Simulation summary

compound  space group  system  functional  remark  result  observed
Al2 Ca5 P6  Pbam  absolute temperature 600 K  DFT-r2SCAN  -  frequency below which heat is carried in 100 nm grains (50%) 80 cm-1; frequency below which heat is carried in 100 nm grains (90%) 190 cm-1  -
Gd2 Hf1 O5  C2/c  -  r²SCAN and HSE06  -  highest polar longitudinal frequency 691 cm-1  -
Ag2 Pd1 Pt3 S8  P2/m  absolute temperature 300 K  DFT-r2SCAN  -  lattice thermal conductivity (a) 4.2 W/(m K); lattice thermal conductivity (b) 5.3 W/(m K); lattice thermal conductivity (c) 4.7 W/(m K)  -
TlCuZrS3  Cmcm  holes  r²SCAN + spin-orbit coupling  The undoped crystal's own electrons and holes change the coefficient by 10 μV/K or more up to 10¹⁹ per cm³ at 900 K, and the second set's often at heavier doping and lower temperature too. Those values hang on the gap, and on giving electrons and holes the same relaxation time. r2SCAN usually makes a gap too narrow. HSE06 gives these bands a gap of 1.54 eV  Seebeck coefficient at 600 K (doping 1e+18 per cm³) 609 μV/K; Seebeck coefficient at 600 K (doping 1e+19 per cm³) 412 μV/K; Seebeck coefficient at 600 K (doping 1e+20 per cm³) 217 μV/K; Seebeck coefficient at 600 K (doping 1e+21 per cm³) 75 μV/K  -
Mn1 O4 Se1  Pnma  -  r²SCAN+U  -  energy above hull 61 meV/atom; density 4.04 g/cm³  density 4.077 g/cm³ (β, ZnSO4 type, X-ray density)
S1 Sc2 Se2  Immm  absolute temperature 300 K  DFT-r2SCAN  -  median free path (heat carriers) 35 nm; median speed (heat carriers) 2.8 km/s; median lifetime (heat carriers) 12 ps  -
costibite CoSbS  Pmn21  -  r²SCAN + spin-orbit coupling  The undoped crystal's own electrons and holes change the coefficient by 10 μV/K or more up to 10²⁰ per cm³ at 300 K, up to 10²⁰ at 600 K and up to 10²⁰ at 900 K, and the second set's often at heavier doping and lower temperature too. Those values, of which some even have their sign reversed, hang on the overlap, and on giving electrons and holes the same relaxation time. r2SCAN can close a real gap. HSE06 gives these bands a gap of 0.58 eV  undoped conductivity over relaxation time (c, 300 K) 2.9 ×10¹⁸ per Ω m s; undoped conductivity over relaxation time (c, 600 K) 6.4 ×10¹⁸ per Ω m s; undoped conductivity over relaxation time (c, 900 K) 11 ×10¹⁸ per Ω m s  -
Al1 Ga3 N4  P4̄3m  -  DFT-r2SCAN  signs depend on the cell's orientation  second-harmonic coefficient (d14) 3.45 pm/V  -
low-temperature monoclinic BaBiO₃  P2₁/c  mobile holes (h⁺)  r²SCAN + spin-orbit coupling  The undoped crystal's own electrons and holes change the coefficient by 10 μV/K or more up to 10¹⁸ per cm³ at 300 K, up to 10²⁰ at 600 K and up to 10²⁰ at 900 K, and the second set's often at heavier doping and lower temperature too. Those values, of which some even have their sign reversed, hang on the gap, and on giving electrons and holes the same relaxation time. r2SCAN usually makes a gap too narrow. HSE06 gives these bands a gap of 0.60 eV  Seebeck coefficient at 900 K (doping 1e+18 per cm³) -51 μV/K; Seebeck coefficient at 900 K (doping 1e+19 per cm³) -16 μV/K; Seebeck coefficient at 900 K (doping 1e+20 per cm³) 214 μV/K; Seebeck coefficient at 900 K (doping 1e+21 per cm³) 135 μV/K  -
RbZn(HSeO3)2Br  P2/c  -  DFT-r2SCAN  -  vibrational free energy (50 K) 94 meV/atom; vibrational free energy (100 K) 90 meV/atom; vibrational free energy (200 K) 76 meV/atom; vibrational free energy (298 K) 54 meV/atom; vibrational free energy (600 K) -46 meV/atom; vibrational free energy (1000 K) -231 meV/atom  -
F1 O2 Rb1 S1  P2₁/m  -  DFT-r2SCAN  -  rms displacement along one axis at 0 K (Rb) 0.056 Å; rms displacement along one axis at 0 K (S) 0.060 Å; rms displacement along one axis at 0 K (O) 0.081 Å; rms displacement along one axis at 0 K (F) 0.088 Å  -
Zn2TiF8  C2/m  holes  r²SCAN + spin-orbit coupling  -  Seebeck coefficient at 600 K (doping 1e+18 per cm³) 828 μV/K; Seebeck coefficient at 600 K (doping 1e+19 per cm³) 630 μV/K; Seebeck coefficient at 600 K (doping 1e+20 per cm³) 432 μV/K; Seebeck coefficient at 600 K (doping 1e+21 per cm³) 234 μV/K  -
CuTaS3  Pnma  -  DFT-r2SCAN  -  cohesive energy with spin-orbit coupling 4.96 eV/atom  -
La5GaSe8  I-4  -  r²SCAN+rVV10  -  rms displacement along one axis at 298 K (La) 0.091 Å; rms displacement along one axis at 298 K (Ga) 0.190 Å; rms displacement along one axis at 298 K (Se) 0.097 Å  -
B2 Ta1  I4₁/amd  -  PBEsol + spin-orbit coupling  -  plasma energy (a) 8.8 eV; plasma energy (c) 8.2 eV  -
MgH4C4O6  I222  -  DFT-r2SCAN  without LO-TO splitting  highest zone-center phonon 3529 cm-1  -